An O atom (neighbours Ga at 1.86 Å (which has 4 O), Ga at 1.91 Å (5 O), In at 2.17 Å (5 O)) in a-InGaZnO (In:Ga:Zn = 1:4:1) (pristine structure from quench run 3) was studied in r2SCAN ΔSCF (remark: not checked against measurements; a learned potential made the glass), where its core-level O 1s binding-energy shift (relative to its element's mean in the defect-free film) equals -0.37 eV.
Within HSE06 ΔSCF on r2SCAN geometries, an O atom (neighbours Ga at 1.88 Å (which has 5 O), In at 2.06 Å (5 O), In at 2.29 Å (6 O), In at 2.39 Å (6 O); 2.56 Å from the defect) at interstitial H (charge -1; as H on metal; nearest metals In at 1.7 Å, Ga at 2.6 Å, In at 2.8 Å, In at 3.0 Å and In at 3.4 Å) in amorphous indium gallium oxide with an atomic In:Ga ratio of 2:1 (remark: not checked against measurements; a learned potential made the glass; usually not the lowest form at this charge; includes a lasting rearrangement of the glass; without the cell's charged background, about 0.2 eV higher per unit of positive charge) is found to have a core-level O 1s binding-energy shift (relative to its element's mean in the defect-free film) of -0.05 eV.
Within HSE06 ΔSCF on r2SCAN geometries, an O atom (of a hydroxyl; neighbours Zn at 1.89 Å (which has 2 O), Zn at 1.97 Å (4 O); H at 0.984 Å; 0.98 Å from the defect) at interstitial H (charge -1; as a hydroxyl; nearest metals Zn at 2.3 Å, Zn at 2.4 Å, Ga at 2.6 Å, Zn at 2.9 Å and Ga at 2.9 Å) in amorphous gallium zinc oxide with an atomic Ga:Zn ratio of 1:1 (remark: a learned potential made the glass; metals trap two of the electrons; includes a lasting rearrangement of the glass; without the cell's charged background, about 0.2 eV higher per unit of positive charge) is found to have a core-level O 1s binding-energy shift (relative to its element's mean in the defect-free film) of 0.85 eV.
Within HSE06 ΔSCF on r2SCAN geometries, an O atom (neighbours Zn at 1.87 Å (which has 4 O), Zn at 1.92 Å (4 O), Zn at 1.96 Å (4 O); 3.88 Å from the defect) at an O vacancy holding one H (charge -1; as H on metal; the missing O was bonded to 1 In and 3 Zn; nearest metals In at 1.5 Å, Zn at 1.8 Å, Zn at 1.9 Å, Zn at 2.2 Å and In at 3.3 Å) in amorphous In-Zn oxide (In:Zn = 1:3) (remark: not checked against measurements; a learned potential made the glass; it may ionize in a larger cell; metals trap two of the electrons, and in HSE06 such forms are almost never as stable as charge +1; without the cell's charged background, about 0.2 eV higher per unit of positive charge) is found to have a core-level O 1s binding-energy shift (relative to its element's mean in the defect-free film) of -0.84 eV.
Within r2SCAN ΔSCF, an O atom (bonded to 3 Hf at 1.98 to 2.17 Å; 3.7 Å from the defect's centre; 4.4 Å into the monoclinic HfO2(010) from the electrode's outer plane) at C on O's site (1.3 Å outside the electrode's outer plane) in a stack of Pt(111)/monoclinic HfO2(010)/Pt(111) stack (remark: atoms' shifts narrowly missed their lab check; one small model of the interface; atoms move off their sites; the shift's zero is unsure by a few tenths of an eV) is found to have a core-level O 1s binding-energy shift (relative to the mean line 3 to 5.5 Å from the metal in the monoclinic HfO2(010) without the defect) of -0.03 eV.
A cadmium substitutional on gallium complexed with an oxygen substitutional on phosphorus in cubic GaP (charge -2, atom: O with 2 Ga at 1.87 Å and 1 Cd at 2.32 Å, part of the defect) was studied in r2SCAN ΔSCF (remark: such values missed their lab check; one k-point can split like atoms by about 0.3 eV), where its core-level O 1s binding-energy shift (relative to O on P's site at charge +1) equals -2.11 eV, its initial-state part of the O 1s shift (relative to O on P's site at charge +1) equals -2.27 eV and its final-state (screening) part of the O 1s shift (relative to O on P's site at charge +1) equals 0.16 eV.
Within HSE06 ΔSCF on r2SCAN geometries, an O atom (of a hydroxyl; neighbours Zn at 1.98 Å (which has 5 O), Zn at 2.19 Å (5 O), In at 2.28 Å (4 O); H at 0.976 Å; 0.98 Å from the defect) at interstitial H (charge -1; as a hydroxyl; nearest metals Zn at 2.5 Å, Zn at 2.7 Å, In at 2.7 Å, In at 3.0 Å and In at 3.0 Å) in amorphous indium zinc oxide with an atomic In:Zn ratio of 2:1 (remark: a learned potential made the glass; the structure isn't a minimum in HSE06; it may ionize in a larger cell; metals trap two of the electrons, and in HSE06 such forms are almost never as stable as charge +1; includes a lasting rearrangement of the glass; without the cell's charged background, about 0.2 eV higher per unit of positive charge) is found to have a core-level O 1s binding-energy shift (relative to its element's mean in the defect-free film) of 0.82 eV.
Within HSE06 ΔSCF, an O atom (bonded to 3 Hf at 1.98 to 2.16 Å; 1.6 Å from the defect's centre; 0.9 Å into the amorphous HfO2 from the SiO2/HfO2 interface nearest the channel's upper face) at an O vacancy (charge 0; 1.6 Å into the amorphous HfO2 from the SiO2/HfO2 interface nearest the channel's upper face) in a stack of HfO2/SiO2 on Si(001) (remark: atoms' shifts narrowly missed their lab check; one small model of the interface; atoms move off their sites; the defect has rebonded away from its first site; includes this model's interface dipole) is found to have a core-level O 1s binding-energy shift (relative to the mean line inside the amorphous SiO2 on the channel's upper face without the defect) of -1.49 eV.
An O atom (in C6MoO5; bonded to C; one of 4 alike) of reacted Mo(CO)6 (split into C6MoO5 (on Si and Ti) and O (on Si and Ti)) on pristine (001) facet of C54-type TiSi2 (θ = 0.64 nm⁻²) was studied in RPBE ΔSCF on r2SCAN+rVV10 geometries (remark: not checked against measurements; the thin slab distorts; the surface is metastable, as it has a lower form; other products may be lower), where its core-level O 1s binding-energy shift (relative to O bonded to C in gaseous hexacarbonylmolybdenum, after adding the adsorbate-free surface's work function) equals -3.45 eV.
Within HSE06 ΔSCF on r2SCAN geometries, an O atom (neighbours Zn at 1.94 Å (which has 5 O), Zn at 2.01 Å (4 O), In at 2.21 Å (6 O), In at 2.21 Å (5 O); 3.73 Å from the defect) at an O vacancy (charge 0; the missing O was bonded to 1 Ga and 3 Zn; nearest metals Ga at 1.6 Å, Zn at 1.7 Å, Zn at 1.9 Å, Zn at 2.4 Å and Zn at 3.4 Å) in a-InGaZnO (In:Ga:Zn = 2:1:3) (remark: not checked against measurements; a learned potential made the glass) is found to have a core-level O 1s binding-energy shift (relative to its element's mean in the defect-free film) of -0.20 eV.
An O atom (of a hydroxyl; neighbours Ga at 1.87 Å (which has 4 O), Ga at 1.88 Å (4 O); H at 1.089 Å; 1.09 Å from the defect) at interstitial H (charge -1; as a hydroxyl; nearest metals Ga at 2.4 Å, Ga at 2.4 Å, Ga at 2.5 Å, Ga at 2.7 Å and In at 2.9 Å) in amorphous indium gallium oxide with an atomic In:Ga ratio of 1:2 was studied in r2SCAN ΔSCF (remark: a learned potential made the glass; metals trap two of the electrons, and in HSE06 such forms are almost never as stable as charge +1; includes a lasting rearrangement of the glass; without the cell's charged background, about 0.2 eV higher per unit of positive charge), where its core-level O 1s binding-energy shift (relative to its element's mean in the defect-free film) equals 1.52 eV.
Within PBEsol ΔSCF on HSE06 geometries, an O atom (bonded to 3 Al at 1.80 to 1.90 Å; 2.9 Å from the defect's centre; 4.5 Å into the amorphous Al2O3 from the interface) at an O vacancy (charge 0; 1.9 Å into the amorphous Al2O3 from the interface) in a stack of a-Al2O3/β-Ga2O3(-201) (remark: atoms' shifts narrowly missed their lab check; one small model of the interface; the glass has partly ordered) is found to have a core-level O 1s binding-energy shift (relative to the same atom without the defect) of -0.22 eV, an initial-state part of the O 1s shift (relative to the same atom without the defect) of 0.07 eV and a final-state (screening) part of the O 1s shift (relative to the same atom without the defect) of -0.29 eV.
An O atom (neighbours Ga at 1.91 Å (which has 4 O), Ga at 1.97 Å (5 O), In at 2.11 Å (5 O)) in amorphous indium gallium oxide with an atomic In:Ga ratio of 1:1 (pristine structure from quench run 7) was studied in r2SCAN ΔSCF (remark: not checked against measurements; a learned potential made the glass), where its core-level O 1s binding-energy shift (relative to its element's mean in the defect-free film) equals -0.37 eV.
Within r2SCAN ΔSCF, an O atom (neighbours Ga at 1.83 Å (which has 4 O), Zn at 1.95 Å (4 O), Zn at 1.96 Å (4 O), Zn at 2.38 Å (4 O); 2.55 Å from the defect) at interstitial H (charge -1; as H on metal; nearest metals Zn at 1.7 Å, Zn at 1.8 Å, Zn at 1.9 Å, Zn at 2.6 Å and Zn at 3.3 Å) in amorphous Ga-Zn oxide (Ga:Zn = 1:2) (remark: not checked against measurements; a learned potential made the glass; usually not the lowest form at this charge; without the cell's charged background, about 0.2 eV higher per unit of positive charge) is found to have a core-level O 1s binding-energy shift (relative to its element's mean in the defect-free film) of 0.24 eV.
An O atom (bonded to 2 Si at 1.61 to 1.66 Å with an angle of 140°; 3.7 Å from the defect's centre; at the interface) at a Si dangling bond (backed by three Si, a centre of the Pb family) (charge -1; 1.2 Å into the Si from the interface) in a stack of Si(111)–SiO2 interface model 2 was studied in HSE06 ΔSCF (remark: atoms' shifts narrowly missed their lab check; one small model of the interface), where its core-level O 1s binding-energy shift (relative to the same atom without the defect) equals -0.44 eV.
Within r2SCAN ΔSCF, an O atom (neighbours Zn at 1.91 Å (which has 4 O), In at 2.09 Å (5 O), In at 2.10 Å (5 O); 1.72 Å from the defect) at an O vacancy (charge +2; the missing O was bonded to 3 In and 1 Zn; nearest metals Zn at 2.4 Å, In at 2.4 Å, In at 2.5 Å, In at 2.7 Å and In at 2.9 Å) in a-InGaZnO (In:Ga:Zn = 1:3:6) (remark: not checked against measurements; a learned potential made the glass; includes a lasting rearrangement of the glass; without the cell's charged background, about 0.2 eV higher per unit of positive charge) is found to have a core-level O 1s binding-energy shift (relative to its element's mean in the defect-free film) of -0.48 eV.